[r²SCAN+rVV10] 12.5 cation% Ce-substituted m-phase HfO₂ (P21/c) with sequential dopant filling of contiguous cation layers stacked along the a direction of the polar phase, no applied stress or strain, modeled with a Hf₂₈Ce₄O₆₄ cell (remark: not checked against measurements): ⟨ε∞⟩ = 4.87
[r²SCAN] P21/c monoclinic phase of ZrO₂ with In dopants on 12.5% of cation sites and Nb co-dopants on 12.5%, no applied stress, one SQS realization with cell contents Zr₂₄In₄Nb₄O₆₄ (remark: not checked against measurements): ⟨ε∞⟩ = 4.97
[LDA] monoclinic ZrO₂, space group P21/c, doped with praseodymium (6.25% of cation sites) and containing 1.56% compensating oxygen vacancies, no applied stress, one SQS realization with cell contents Zr₃₀Pr₂O₆₃ (remark: not checked against measurements): ⟨ε∞⟩ = 5.26
[r²SCAN] tetragonal (P42/nmc) ZrO2 with La on 3.12% of the cation sites and Cl on 1.56% of the anion sites, stress-free, one quasi-random Zr31LaO63Cl cell (remark: not checked against measurements; the tetragonal cell is distorted, and is tetragonal only on average): ⟨ε∞⟩ = 4.97
[HSE06] monoclinic Hf₀.₅Zr₀.₅O₂, space group P21/c, doped with strontium (6.25% of cation sites) and containing 3.12% compensating oxygen vacancies, no applied stress, one SQS realization with cell contents Hf₁₅Zr₁₅Sr₂O₆₂ (remark: not checked against measurements): ⟨ε∞⟩ = 4.29
[PBEsol] Ba-doped tetragonal (P42/nmc) Hf₀.₅Zr₀.₅O₂ with Ba on 9.38% of cation sites and compensating vacancies on 4.69% of O sites, no applied stress, one SQS realization with cell contents Zr₁₅Hf₁₄Ba₃O₆₁ (remark: not checked against measurements; the tetragonal cell is distorted, and is tetragonal only on average): ⟨ε∞⟩ = 5.24
[PBEsol] ZrO₂:(Y,V) in the polar Pca2₁ phase, on 3.12% and 3.12% of cation sites respectively, no applied stress, one SQS realization with cell contents Zr₃₀YVO₆₄ (remark: not checked against measurements): ⟨ε∞⟩ = 5.60
[LDA] Be-doped polar orthorhombic ZrO₂ (Pca2₁) with Be on 6.25% of cation sites and charge-compensating vacancies on 3.12% of O sites, no applied stress, one SQS realization with cell contents Zr₃₀Be₂O₆₂ (remark: not checked against measurements): ⟨ε∞⟩ = 5.28
[LDA] tetragonal (P42/nmc) ZrO2 with La on 12.5% of the cation sites and Nb on 12.5% of the cation sites, stress-free, one quasi-random Zr24La4Nb4O64 cell (remark: not checked against measurements): ⟨ε∞⟩ = 5.63
[r²SCAN] Ba-doped polar orthorhombic ZrO₂ (Pca2₁) with Ba on 9.38% of cation sites and charge-compensating vacancies on 4.69% of O sites, no applied stress, one SQS realization with cell contents Zr₂₉Ba₃O₆₁ (remark: not checked against measurements; the polar phase is strongly distorted): ⟨ε∞⟩ = 4.87
[HSE06] tetragonal (P42/nmc) HfO₂ doped with 12.5 at.% Ti (cation basis), no applied stress, one SQS realization with cell contents Hf₂₈Ti₄O₆₄ (remark: not checked against measurements; the tetragonal cell is distorted, and is tetragonal only on average; the cell is held, and may deform if free): ⟨ε∞⟩ = 4.54
[HSE06] monoclinic ZrO₂, space group P21/c, doped with scandium (18.8% of cation sites) and containing 4.69% compensating oxygen vacancies, no applied stress, one SQS realization with cell contents Zr₂₆Sc₆O₆₁ (remark: not checked against measurements): ⟨ε∞⟩ = 4.34
[HSE06] tetragonal (P42/nmc) HfO2 with Pr on 6.25% of the cation sites and compensating vacancies on 1.56% of the O sites, stress-free, one quasi-random Hf30Pr2O63 cell (remark: not checked against measurements; the tetragonal cell is distorted, and is tetragonal only on average; the cell is held, and may deform if free): ⟨ε∞⟩ = 4.38
[HSE06] Fe-doped tetragonal (P42/nmc) HfO₂ with Fe on 6.25% of cation sites and compensating vacancies on 1.56% of O sites, no applied stress, one SQS realization with cell contents Hf₃₀Fe₂O₆₃ (remark: not checked against measurements; the tetragonal cell is distorted, and is tetragonal only on average): ⟨ε∞⟩ = 4.43
[PBEsol] polar orthorhombic (Pca21) HfO2 with La on 12.5% of the cation sites, Ti on 6.25% of the cation sites and compensating vacancies on 3.12% of the O sites, stress-free, one quasi-random Hf26La4Ti2O62 cell (remark: not checked against measurements; the polar phase is strongly distorted): ⟨ε∞⟩ = 5.16
[PBEsol] monoclinic ZrO₂, space group P21/c, doped with nickel (9.38% of cation sites) and containing 4.69% compensating oxygen vacancies, no applied stress, one SQS realization with cell contents Zr₂₉Ni₃O₆₁ (remark: not checked against measurements; the gap is narrow, which makes responses unsure): ⟨ε∞⟩ = 5.39